Q: What does PET-MAD (a learned potential) give for Ge hopping along Si³⁺-Ge(for O)-Si⁴⁺ at a Si(001)/SiO2 interface, model A (across 2: Si-O-Si 124°)?
A: The energy difference for the hop (final minus initial) is -0.310 eV.

Q: What does HSE06 (VASP, on a learned potential's structure, mesh: 2) give for a single P atom hopping along the O-Si⁴⁺-O unit at site 5, with Si-O-Si bond angles of 129° and 154°, in model C of the +2.4%-strained SiO2/Si(110) interface?
A: The energy difference for the hop (final minus initial) is -0.200 eV.